Computed values

AgCuIn₂Te₄ in I-42m, #121, -1% isotropic strain within the (001) plane; hybrid DFT (HSE06); computed band gap: 0.74 eV
Ga₂GeTe₄ in C2/m, #12, constrained to the Sc₂GeTe₄ lattice; TASK; computed band gap: 0.00 eV
TaIrRhZn in I-4m2, #119; DFT (PBEsol); computed band gap: 0.00 eV
Li3H3I2ClBr3 in Cm; DFT-LDA; computed band gap: 3.27 eV
Ag₂CdVTe₄ in I-42m, #121, uniaxial strain ∥ [001]: -1.5%; DFT-LDA; computed band gap: 0.00 eV
YScN₂ in C2/m, #12; HISS; computed band gap: 1.56 eV
HfO₂ in P4₂/nmc, #137; DD-r2SCANH; computed band gap: 7.10 eV [observed: HfO2 (phase not stated): band gap = 5.68 eV]
Li₈Al in I4/mmm, #139, constrained to the Ag₈Al lattice; PBEsol+D3(BJ); computed band gap: 0.00 eV
GaAs in C2/m, #12; optB86b-vdW; computed band gap: 0.17 eV [observed: GaAs (phase not stated): band gap = 1.4 eV (n+ layer, rounded value)]
RbIrS₂ in R-3m, #166; WC; computed band gap: 1.10 eV
Si in C2/m, #12; AM05; computed band gap: 0.23 eV [observed: Si (phase not stated): band gap = 1.17 eV (near 0 K)]
LaAgMoWO₈ in I-4, #82; hybrid DFT (HSE06); computed band gap: 4.48 eV
Ga₃AlPAs₃ in R3m, #160; r2SCAN0; computed band gap: 2.88 eV
Zr₂N in Pnnm, #58; hybrid DFT (HSE06); computed band gap: 0.00 eV
Li₂ClBr in P-4m2, #115, pressure: 1 GPa; hybrid DFT (HSE06); computed band gap: 6.42 eV
MnAg₂AuS₄ in I-42m, #121, +0.5% isotropic strain within the (001) plane; hybrid DFT (HSE06); computed band gap: 0.00 eV